Calculated properties

Q: What does DFT (r2SCAN) give for the (010) surface of Ca2O2Cl3 (C2/m) (6.0 Å film)?
A: The electronic density of states near the Fermi level (within about 0.2 eV) is 0.632 states/eV per atom.

Q: What does DSH give for copper-site iron (Fe_{Cu}) in CuWO3F2 (P21/m, No. 11) (substitution level 1/4)?
A: The calculated HOMO-LUMO energy gap ΔEHL is 2.926 eV, the net magnetic moment of the simulation cell (spin only) is 7 μ_B and the largest on-site spin moment is 4.415 μ_B.

Q: What does DFT (r2SCAN) give for the Pb3SnSe4 (110) surface (P4/mmm, No. 123) (6.1 Å thin film)?
A: The surface formation energy is 0.1 J/m².

Q: What does OFR2 give for neutral oxygen in an interstitial position (O_{i}) in InAl2AsSb2 (P1, No. 1) (48-atom cell, μi = μi(pure element)) (remark: doubtful: it includes the strain energy of another functional's geometry)?
A: The formation enthalpy is -1.6 eV.

Task: estimate the WC result for the CoNiAs (110) surface (F-43m, No. 216) (3.8 Å thin film).
Answer: work function Φ 4.6 eV

Q: What does HSEsol give for neutral platinum on the lanthanum site (Pt_{La}) in La2NiPtO6 (C2/m, No. 12) (30 atoms per supercell) (remark: not the ground state; doubtful: the moment doesn't fit the electron count, so bands are partly filled on this k-mesh)?
A: The calculated widest DOS gap near the Fermi level EF is 1.321 eV, the calculated HOMO-LUMO energy gap ΔEHL is 0.000 eV, the net magnetic moment of the simulation cell (spin only) is 6 μ_B and the largest on-site spin moment is 1.717 μ_B.

Q: What does r2SCAN+rVV10 give for the SrCuCo2F8 (010) surface (Cmmm, No. 65) (10.8 Å thin film)?
A: The EA is 5.5 eV.

Task: estimate the hybrid DFT (HSE06) result for the WCu4Al3 (110) surface (P4/mmm, No. 123) (5.8 Å thin film).
Answer: electronic density of states near the Fermi level (within about 0.2 eV) 0.263 states/eV per atom

Task: estimate the hybrid DFT (HSE06) result for the (110) surface of MgSnBi2 (I-42d) (7.1 Å film).
Answer: IP 4.7 eV

Task: estimate the PET-OMat-S (machine-learned potential) result for carbon-site germanium (Ge_{C}) in Ni6In2C (P4/mmm, No. 123) (substitution level 1/4).
Answer: energy of substitution 0.6 eV

Task: estimate the hybrid DFT (HSE06) result for W2TiVO8 (Imm2, No. 44).
Answer: calculated energy band gap 0.0 eV

Task: estimate the hybrid DFT (HSE06) result for Sc2IrCrO8 (Cmmm, No. 65).
Answer: largest on-site spin moment 1.203 μ_B

Task: estimate the mBEEF result for hafnium-site lead (Pb_{Hf}) in ScHfN2 (P4/mmm, No. 123) (substitution level 1/8).
Answer: electronic density of states near the Fermi level (within about 0.4 eV) 0.186 states/eV per atom

Q: What does PET-MAD-S 1.6 (machine-learned potential) give for Pt3Pd2Zn4 (P-3m1, No. 164)?
A: The atomic volume is 14 Å^3/atom.

Q: What does DFT (r2SCAN) give for the PbSnSSe (010) surface (P21/m, No. 11) (4.2 Å thin film)?
A: The EA is 3.3 eV.

Q: What does BEEF-vdW give for a neutral nitrogen vacancy (V_{N}) (next to 3 Mo and 3 Nb) in Nb2MoCrN4 (Pm, No. 6) (32 atoms per supercell)?
A: The electronic density of states near the Fermi level (within about 0.4 eV) is 0.403 states/eV per atom, the net magnetic moment of the simulation cell (spin only) is 0.068 μ_B and the largest on-site spin moment is 2.250 μ_B.